With r2SCAN+rVV10, we obtain for C7H7BrN2O [#2] a second-order elastic constant C24 of 1.4 GPa, a second-order elastic constant C25 of 2.2 GPa, a second-order elastic constant C26 of -1.3 GPa, a second-order elastic constant C34 of -0.8 GPa, a second-order elastic constant C35 of 4.4 GPa and a second-order elastic constant C36 of -0.1 GPa. With r2SCAN meta-GGA, we obtain for O26 Si4 Sr3 Ta6 [#189] an energy spacing of the two uppermost valence bands of 0.00 eV. Calculations on Bi17 O34 W3 [#1] with HSE06 hybrid DFT yield a magnitude of the largest W magnetic moment within atomic spheres of 0.33 Bohr magnetons. Calculations on Lu5Si3O [I4/mcm] with r2SCAN meta-GGA yield a V/N of 20 A^3/atom. With r2SCAN meta-GGA, we obtain for Al2 Au5 Zn2 [#12] a mean Bader charge on gold atoms of -1.00 e, a mean Bader charge on zinc atoms of 0.60 e and a mean Bader charge on aluminum atoms of 1.91 e. Calculations on ordered Rb2.5K0.5Bi [#187] with r2SCAN+rVV10 yield a V/N of 49 A^3/atom. With r2SCAN+U, we obtain for F8 Np1 Rb2 [#139] an average Bader volume per Rb atom of 25.9 Å3, an average Bader volume per Np atom of 13.2 Å3 and an average Bader volume per F atom of 15.5 Å3. Calculations on Co1 Fe1 Ge2 O6 [#15] with r2SCAN+U yield a formation enthalpy of -1.7 eV/atom. With r2SCAN meta-GGA, we obtain for Am1 Cr1 O1 S2 [#12] a μ0M of 1.27 T. With r2SCAN meta-GGA, we obtain for Ag1 Cu1 F6 Li1 [#15] a total magnetic moment per atom of 0.0 μ_B/atom. Calculations on Ba3Al(BO3)3 [R-3] with r2SCAN meta-GGA yield a shear elastic modulus of 49.7 GPa, an elastic modulus of 127 GPa, a Poisson's ratio of 0.28, a crystal density of 4.96 g/cm³, a B of 95.7 GPa and a universal elastic anisotropy (AU) of 0.42. Calculations on F6 Fr2 K1 Pb1 [#225] with r2SCAN meta-GGA yield a valence-band separation Ev1 − Ev2 within the VBM spin channel of 2.92 eV.